Simulation summary

Crystal	System	Theory	Remark	Result
bare (0001) face of ruthenium	reaction [C4H7O]* + Hf(NEtMe)4 → NEtMe* + [C4H7O]Hf(NEtMe)3* (Hf(NEtMe)4 = tetrakis(ethylmethylamido)hafnium) at a full inhibitor layer of butanal (bound by butanal → C4H7O* + ½ H2; 3.8 per nm²), surface cell area 1.57 nm²	r²SCAN+rVV10	not checked against measurements; a product has no bond to the surface, and might desorb	reaction energy to the adsorbed products, relative to the separated reactants 0.07 eV
AlO* + * → Al* + O* on Mo(110), with * a surface site	-	rev-vdW-DF2	this method puts whole depositions too far uphill	energy change of the surface reaction, each species adsorbed on its own -0.28 eV